compound, space group, case, method, remark, result
Σ21 (111) twist grain boundary in rock-salt TiN, -, -, DFT-r2SCAN, not checked against measurements, grain boundary energy 1.785 J/m²; excess volume per area 0.24 Å
"monoclinic (P21/c) HfO2 with La on 6.25% of the cation sites, Gd on 6.25% of the cation sites and compensating vacancies on 3.12% of the O sites", -, "stress-free, one quasi-random Hf28La2Gd2O62 cell", DFT (LDA), -, mean static permittivity (at fixed strain) 18.5; lowest principal static permittivity (at fixed strain) 15.8; middle principal static permittivity (at fixed strain) 19.4; highest principal static permittivity (at fixed strain) 20.4
beta-trisilicon tetranitride, P63/m, "Au-on-Si substitution, spin-1 center in the +1 charge state, symmetry close to C1", PBEsol on HSE06 geometries, -, net spin on all the Au atoms 0.35 electrons; net spin on all the N atoms 1.58 electrons; net spin on all the Si atoms 0.07 electrons
all-amorphous SiO2-on-InGaZnO4 stack, -, "O atom (bonded to 1 H at 1.01 Å, 1 Ga at 1.90 Å and 1 In at 2.17 Å; bonded to the added H; 6.8 Å into the amorphous InGaZnO4 from the interface) at an O vacancy with added H (charge +3; 6.3 Å into the amorphous InGaZnO4 from the interface) in a stack", DFT-HSE06, one small model of the interface; includes a wider rearrangement of the stack; atoms move off their sites; the passivant doesn't stay bonded at the defect, intrinsic-atomic-orbital (IAO) charge of O (ground state) -0.78 e
silicon (100) surface in the 2×1 reconstruction with one hydrogen atom bonded to each dimer atom, -, "F atom (in C2HF3O2; bonded to C; one of 3 alike) of reacted CF3COOH (inserted into a surface Si-Si bond), surface concentration Γ = 0.85 nm⁻²", HSE06 ΔSCF on r²SCAN+rVV10 geometries, other products may be lower, "core-level F 1s binding energy (from the vacuum level of the adsorbate-free surface, calibrated to one measured line) 692.70 eV"
gas-phase dissociation cyclopentanone⁺ → C5H7O⁺ (SMILES O=C1[CH]CCC1) (rearranged) + H, -, -, ωB97M-V//ωB97X-D3(BJ), not checked against measurements, dissociation energy at 0 K 2.20 eV
N_O in amorphous In-Zn oxide (In:Zn = 1:5), -, at an O position whose bonds measured 2.08 and 2.08 Å to Zn and 2.20 and 2.31 Å to In before the defect was created, HSE06 (relaxed in HSE06), "a learned potential made the glass; not checked against measurements, and a related check on crystals missed; one site in one model", effective correlation energy U -0.26 eV
6-atom Pt nucleus on a Co(0001) substrate, -, unreacted with the surface, RPBE, "the same calculation in r2SCAN+rVV10 missed its lab check; a larger cell may hold a lower, longer shape", energy of the heaped or upright form less the flat-lying form 1.30 eV
H2 dissociation (H2* → 2 H*) on Mo(110) with 4.5 preadsorbed N(CH3)2 per nm², -, lateral cell area: 1.12 nm², harmonic transition-state theory on rev-vdW-DF2, "this method missed its lab check on clean surfaces' barriers; the layer rearranges into a higher form than its reference, and a lower one may exist; no saddle, as the path falls straight to the products", "log10 of the backward rate constant in s⁻¹ (300 °C, per site at unit coverages) 2.1; log10 of the reaction probability per collision from the gas (300 °C, if the layer doesn't block it) -1.1"
hydroxylated monoclinic HfO2(-111) with 2.3 terminal and 2.3 bridging OH/nm², -, "reaction OH* + MeSO3H → O3SMe* + H2O (surface group's replacement), lateral cell area of 1.31 nm²", HSE06-D3(BJ)//r²SCAN+rVV10, not checked against measurements, "reaction energy (from the separated reactants to the separated products) -1.42 eV; reaction energy (from the separated reactants to the separated products, at the best site found) -1.83 eV; reaction energy (from the separated reactants to the adsorbed products, before desorption) -2.65 eV; desorption energy of the gaseous product 1.22 eV"
oxidative attack by aqueous H2O2 on the Ge–H bond of the Ge model cluster GeH(GeH3)F-H, -, "explicit solvation by 3 further H2O, 1 mol/L etchant, a pathway other than the lowest identified, oxidation proceeding in one step", LC-ωPBE-D3(BJ)/SMD//B3LYP-D4, this method missed its lab check; ωB97M-V's barriers for Ge and SiGe are far above those from measured etch rates, Gibbs energy barrier at 25 °C (largest rise from the reactants or any minimum reached first) 197.6 kJ/mol
Al2O3 (aluminum(III) oxide), R-3c, "corundum structure, uniaxial compression along [2-1-10], all other stress components relaxed", DFT-r2SCAN, -, "transverse strain (perpendicular to the load and to [01-10], at 12% compressive strain) 2.9 %; transverse strain (perpendicular to the load and to [01-10], at 13% compressive strain) 3.5 %; transverse strain (perpendicular to the load and to [01-10], at 14% compressive strain) 5.0 %"